Computed values

Formula  Space group  System  Theory  Remark  Result  measured
ordered PbSe0.5Te0.5  P4mm, No. 99  -0.5% uniaxial strain along [001]  DFT (r2SCAN)  -  cell volume per atom 33 A^3/atom  -
ordered LiTa0.5Nb0.5O3  R3, No. 146  -  CHGNet 0.3.0 (machine-learned potential)  -  cell volume per atom 11 A^3/atom  -
TaZrHf2Se8  P2/m, No. 10  +1% uniaxial strain along [010]  r2SCAN+D3(BJ)  -  longest Ta–neighbour distance in the first coordination sphere 2.629 angstrom  -
ordered Mg0.5Cd0.5Se  I-42d, No. 122  -  PET-OMAD-S+D3(BJ) (machine-learned potential)  -  cell volume per atom 26 A^3/atom  -
CdGeO3  R-3c, No. 167  +2% biaxial strain in the (0001) plane  DFT-PBEsol  doubtful  static k value 45  -
Al10Au2Eu  Cmcm, No. 63  -  PBE+U  -  cell volume per atom 18 A^3/atom  -
Sc4YN5  R-3m, No. 166  -  DFT-PBEsol  doubtful: it includes the strain energy of another functional's geometry  formation enthalpy -2.3 eV per atom  -
FeOsSb3As  Pm, No. 6  +1.5% uniaxial strain along [010]  DFT-PBE  -  cell volume per atom 21 A^3/atom  -
MnCo2Ge  Fm-3m  -  DFT-PBE  -  near-Fermi-level density of states (DOS, window half-width ≈ 0.2 eV) 0.333 states/eV per atom; average band velocity magnitude at EF 4.952 10⁵ m/s; spin polarisation in the vicinity of the Fermi level 96.34 %; max. atomic spin moment ms 2.973 Bohr magnetons  ordered moment = 3.61 μB (for Mn, spin moment, neutron scattering)
CoFe5Sc2B2  P4/mbm, No. 127  -  DFT-PBE  -  cell volume per atom 11 A^3/atom  -
YP2  P6/mmm, No. 191  -  DFT (LDA)  -  near-Fermi-level density of states (DOS, window half-width ≈ 0.2 eV) 0.396 states/eV per atom; average band velocity magnitude at EF 9.120 10⁵ m/s  -
B2 AlRh  Pm-3m, No. 221  at 12 GPa  rSCAN  without LO-TO splitting  highest Γ-point phonon frequency 311 1/cm  -
AgRbI2  P-3m1, No. 164  -  DFT-PBE  without LO-TO splitting  highest Γ-point phonon frequency 89 1/cm  -
FeKTe2  C2/c, No. 15  +3% biaxial strain in the (010) plane  PBE+U  -  net magnetic moment μ 0.0 μB/atom  -
Ni3Pt3CoMn  P-4m2, No. 115  -  DFT-PBEsol  doubtful: it includes the strain energy of another functional's geometry  formation enthalpy -0.1 eV per atom  -
Cu2Ni2N  P4/mmm, No. 123  +0.8% uniaxial strain along [110]  DFT-PBEsol  -  lattice parameter along the a axis 3.777 angstrom; lattice parameter c 3.637 angstrom; mass density 8.274 g cm⁻³; average nearest-neighbor distance 2.007 angstrom; d_min(Ni–first shell) 1.819 angstrom; longest Ni–neighbour distance in the first coordination sphere 2.687 angstrom  -
Li3Y  Fm-3m, No. 225  -  DFT (r2SCAN)  -  frequency of the lowest Γ-point optical mode (negative values denote imaginary frequencies) 226.9 1/cm  -
MoSeTe  -  two-dimensional structure  hybrid DFT (HSE06)  doubtful: the step to a band edge, which was taken from another method's bands, may not hold here  conduction band minimum below the vacuum level 4.6 eV  -
BaCd2P2  P-3m1  +0.5% biaxial strain in the (11-20) plane  PET-OMAD-S+D3(BJ) (machine-learned potential)  -  E_strained − E_unstrained 0.426 meV/atom; average in-plane normal stress (+ tensile, − compressive) 0.576 GPa  -
GeO  Cmc21, No. 36  at 4 GPa  GLLB-SC  -  hole effective mass (harmonic mean over directions) 1.248 m₀  -
WNiPb2O6  Fm-3m, No. 225  -  DFT-PBEsol  -  cell volume per atom 12 A^3/atom  -
Sn2Mg3O7  Cmc21, No. 36  -  MACE-MPA-0 (machine-learned potential)  -  cell volume per atom 11 A^3/atom  -
NiRuGeSi  P21/m, No. 11  -  DFT-PBE  -  cell volume per atom 14 A^3/atom  -
GaAl4P5  Imm2  at 1.5 GPa  SCAN  -  cell volume per atom 20 A^3/atom  -